Computed values

Compound, Symmetry, Method, Remark, Magnetic moment [μB per atom]
NaCu2SbS4, I-4, HSE06+D3, -, 0.00
Zn8Be8Ge15WN32, P-4, B3LYP, the magnetic order is undecided, 0.03
Hf2Po, C2/m, r²SCAN, -, 0.00
Cs2MgS3, Cc, r2SCAN+rVV10, -, 0.00
TlFe7Sc15GeS32, Cm, r²SCAN, -, 0.07
Ti5Fe2Ru8Sn2Si3, R-3m, r2SCAN+rVV10, -, 0.00
K2AgSb, Cmcm, r2SCAN+rVV10, -, 0.00
RbIrO3, P6_3/mmc, r²SCAN, -, 0.00
Pt2Cu3Sn4Sb2, P-3m1, r²SCAN, -, 0.00
Ta28HgTe4Se4, Cmcm, r2SCAN+rVV10, -, 0.00
angelellite (Fe4O3(AsO4)2), -, r2SCAN+U, -, 0.00
ZnGe2P2, I4_1/amd, r²SCAN, -, 0.00
ScTi4N4, I4/m, r²SCAN, -, 0.00
LuBi3O6, R-3, HSE06, -, 0.00
Li4Sb, I4/m, r2SCAN+rVV10, -, 0.00
CuInHfS4, P4122, r2SCAN+rVV10, -, 0.00